Computed values

We ran TPSS on PtPd in I41/amd and found that its cell volume per atom is 15.1 A^3/atom. We ran LDA on Zr3In in Pm-3n and found that its ΔEf is -0.32 eV/atom. We ran PBEsol on RbSrAs in P4/nmm and found that its hole conductivity effective mass (directional harmonic mean) is 0.840 m0, its Hill-averaged shear modulus GH is 7.44 GPa, its E_VRH is 19.71 GPa, its C11 is 36.57 GPa and its C12 is 3.16 GPa. When HfZrSnS6 in Cm (-1% biaxial strain in the (001) plane) is calculated with PET-MAD-S 1.6+D3(BJ) (machine-learned potential) (remark: without LO-TO splitting), the highest optical phonon frequency at Γ is 346 cm-1. We ran PBEsol0 on SnC in P3m1 (+2.4% biaxial strain in the (0001) plane, other dimensions held) and found that its computed minimum direct energy gap is 1.874 eV. When Mg3BN3 in P4/mmm (+1.2% uniaxial strain along [001]) is calculated with r2SCAN, the cell length a is 3.079 Å, the lattice constant c is 7.936 Å, the density is 2.776 g/cm^3, the average distance from each atom to its closest neighbor is 1.760 Å, the minimum first-shell distance around N is 1.343 Å and the longest center-to-vertex distance in the N coordination polyhedron is 2.177 Å. Experimentally, Mg3BN3 (tetragonal, high-pressure phase) has a density of 2.75 g/cm³. When ZnCdSb4 in Pc is calculated with HSE06, the ΔEf is -0.09 eV/atom. We ran r2SCAN+D3(BJ) on Sc2AsPS8 in P1 and found that its electron band mass is 0.89 m0. When Ti4AsSiN2 in P-6m2 (on the lattice of Ti4AuSiN2) is calculated with PBEsol, the phonon resistivity ρph perpendicular to c at T = 300 K is 20.60 μΩ·cm, the phonon-limited electrical resistivity ρc at 300 K is 68.39 μΩ·cm, the electron-phonon coupling strength λ is 0.611 and the average distance an electron travels between collisions at 300 K is 4.079 nm. When argyrodite Li6PO5Br (on the lattice of Li6PO5Cl) is calculated with PBEsol, the wavenumber of the lowest-lying optical phonon at the Brillouin zone centre (negative if imaginary) is 84.76 cm-1, the average ε∞ is 2.939, the long-wavelength refractive index n∞ averaged over polarisation directions is 1.714 and the linear birefringence (e-ray index minus o-ray index) is 0.000. We ran r2SCAN on RuIn3 in P42/mnm (-2.4% biaxial strain in the (110) plane) and found that its computed E_gap is 0.18 eV. When GdGaO3 in R-3c (on the lattice of GdAlO3) is calculated with r2SCAN, the max. atomic spin moment ms is 6.907 Bohr magnetons.